Computed values

Q: What does r²SCAN give for the (212) surface of CoGaAl (Pnma) (no spin)?
A: The specific surface energy is 1.6 J/m2.

Task: estimate the r²SCAN result for the (110) facet of tetragonal Mn5Sn7 (I4mm).
Answer: workfunction 4.5 eV

Q: What does PBE0 give for tetragonal ErReO5 (I-4)?
A: The static εr is 5.

Q: What does r²SCAN+rVV10 give for Cs7NbBi2Sb2 (Pmn21)?
A: The modulus of rigidity (G) is 4 GPa and the Young's modulus is 12 GPa.

Q: What does r²SCAN+U give for orthorhombic MgV2O5 (Cmcm)?
A: The calculated density is 3.39 g/cm^3 and the E_compound − E_competing phases is 20 meV atom⁻¹.

Q: What does r²SCAN give for monoclinic TiV3Mo2Si2 (C2)?
A: The largest atom-resolved magnetic moment is 0.17 μB, the magnetization is 0.05 T and the absolute spin polarisation at the Fermi level is 15 %.

Task: estimate the r²SCAN result for the (103) facet of tetragonal Cu2BeSiSe4 (I-42m).
Answer: specific surface energy 0.5 J/m2

Q: What does HSE give for orthorhombic Cs2Zn3Se4 (Ibam)?
A: The mean atomic volume is 29 Å^3/atom.

Q: What does Boltzmann equation in PET-MAD, on a structure that the potential relaxed and DFT didn't give for monoclinic Cs2Si2Te2S3 (C2/c) (temperature: 300)?
A: The MLIP-BTE fraction of phonon thermal conductivity arising from intermode tunneling at 300 K is 45.94 %, the MLIP-BTE ratio of four-phonon to total scattering for heat-conducting modes at T = 300 K is 12.2 %, the phonon mean free path at 50% cumulative lattice thermal conductivity at 300 K (BTE, machine-learning potential) is 9.9 nm, the a-axis lattice thermal conductivity at 300 K (BTE, machine-learned potential) is 0.25 W/m-K, the lattice thermal conductivity κb at 300 K from BTE calculations with an ML potential is 0.21 W/m-K and the κph ∥ c (300 K, BTE, ML potential) is 0.22 W/m-K.

Q: What does r²SCAN give for cubic LiCu4Sn (F-43m)?
A: The vF (rms) is 6.67 10⁵ m/s, the unscreened plasma frequency along a is 6.33 eV, the plasma frequency along the b axis is 6.33 eV and the unscreened plasma frequency along c is 6.33 eV.

Q: What does perturbation theory (r²SCAN) give for tetragonal Li2HgSiTe4 (I-42m) (temperature: 600, bands: hse06, carriers: electrons, doping: 19)?
A: The AMSET input high-frequency relative permittivity is 7.7.

Q: What does r²SCAN+rVV10 give for the (10-14) facet of rhombohedral PbGe4Te5 (R3m)?
A: The specific surface energy is 0.4 J/m2.

Q: What does r²SCAN give for hexagonal Li3Pd2Be13 (P-6m2)?
A: The r2SCAN full-QHA average linear CTE at 300 K is 13.7 ×10⁻⁶ K⁻¹ and the degree of cancellation of the positive thermal expansivity contribution by negative-γ phonon modes at T = 300 K (r2SCAN meta-GGA) is 0.00 %.

Task: estimate the r²SCAN+rVV10 result for tetragonal TcGa2Sn (P-42_1m).
Answer: smallest zone-centre mode Grüneisen parameter γi (ω > 50 cm⁻¹) -0.84, mode Grüneisen parameter of the highest-frequency zone-center phonon 2.00, pressure coefficient of the highest-frequency Raman mode 5.04 cm⁻¹ per GPa, pressure coefficient dν/dP of the highest optical mode at Γ 5.04 cm⁻¹ per GPa, frequency of the highest optical mode at q = 0 neglecting LO–TO splitting 295 cm-1 and bulk modulus from hydrostatic compression 117 GPa

Q: What does r²SCAN give for the (0001) facet of hexagonal NiPd2GaTe2 (P6_3/mmc) (NSP calculation)?
A: The specific surface energy is 0.1 J/m2.

Q: What does r²SCAN give for the (0001) facet of rhombohedral PbTiO3 (R3m) (remark: may be polar)?
A: The specific surface energy is 1.1 J/m2.